formula & space group & case & method & remark & result \\
\hline
Ca2ScO3 & Immm & interstitial Al & r2SCAN meta-GGA & with the framework broken & interstitial aluminum binding energy -5.72 eV \\
wadsleyite (Mg2SiO4) & Imma & interstitial Al & r2SCAN meta-GGA & with one Si atom pushed out of its site, may include the filling of a band, with the framework broken & interstitial aluminum binding energy -6.19 eV \\
Gd$_{2}$Si$_{2}$O$_{7}$ & P2$_{1}$/c, #14 & $\mathrm{Al_{i}}$ & r2SCAN meta-GGA & may include the filling of a band & interstitial aluminum binding energy -3.96 eV; voltage for inserting one aluminum atom -1.32 V \\
ScHf$_{2}$N$_{3}$ & P$\bar{3}$m1, #164 & $\mathrm{Al_{i}}$ & r2SCAN meta-GGA & - & interstitial aluminum binding energy -8.29 eV; voltage for inserting one aluminum atom -2.76 V; change in cell volume induced by one extra aluminum atom 15.5 Å3; ΔM$_{tot}$ of the cell on adding one Al atom 0.00 μ_B \\
MnNi5 & Cmmm & interstitial Al & r2SCAN meta-GGA & with one Ni atom pushed out of its site, with the framework broken & interstitial aluminum binding energy -2.09 eV \\
Hf$_{2}$InN & P6$_{3}$/mmc, #194 & $\mathrm{Al_{i}}$ & DFT-LDA & - & interstitial aluminum binding energy -2.80 eV; voltage for inserting one aluminum atom -0.93 V; change in cell volume induced by one extra aluminum atom 13.2 Å3; ΔM$_{tot}$ of the cell on adding one Al atom 0.00 μ_B \\
Gd$_{2}$W$_{4}$O$_{15}$ & P2$_{1}$/c, #14 & $\mathrm{Al_{i}}$ & r2SCAN meta-GGA & with the framework broken & interstitial aluminum binding energy -0.02 eV \\
MgPt$_{5}$ & Cmmm, #65 & $\mathrm{Al_{i}}$ & r2SCAN meta-GGA & - & interstitial aluminum binding energy -1.06 eV; voltage for inserting one aluminum atom -0.35 V; change in cell volume induced by one extra aluminum atom 22.0 Å3; ΔM$_{tot}$ of the cell on adding one Al atom 0.00 μ_B \\
hexagonal CdTe & - & $\mathrm{Al_{i}}$ & r2SCAN+rVV10 & may include the filling of a band & interstitial aluminum binding energy -2.68 eV; voltage for inserting one aluminum atom -0.89 V \\
Zr$_{3}$Zn$_{3}$N & Fd$\bar{3}$m, #227 & $\mathrm{Al_{i}}$ & r2SCAN meta-GGA & with one Zn atom pushed out of its site, with the framework broken & interstitial aluminum binding energy -2.01 eV \\
La$_{2}$Ir$_{2}$Si & C2/c, #15 & $\mathrm{Al_{i}}$ & r2SCAN meta-GGA & with one Ir atom pushed out of its site, with the framework broken & interstitial aluminum binding energy -0.91 eV \\